First-principles data

the HgCd$_2$MgTe$_4$ (11$\bar{2}$0) surface in P3m1 (4.6 Å film) was studied in MACE-MPA-0+D3(BJ) (machine-learned potential), where its γ$_{surf}$ equals 0.31 J m-2.

Within DFT (LDA), Au$_8$Ge in I4/mmm (remark: doubtful) is found to have a density of states N(E) averaged over approximately E$_F$ ± 0.2 eV of 0.314 states/eV per atom.

Rh$_8$AgW$_3$ in P1 (close pair) was studied in rev-vdW-DF2, where its density of states N(E) averaged over approximately E$_F$ ± 0.4 eV equals 0.712 states/eV per atom.

Within DFT (LDA), a Mn-for-As substitution (6-fold site) in As$_2$Se$_3$ in C2/m (1 in 12) is found to have a calculated energy gap between occupied and unoccupied states of 0.000 eV.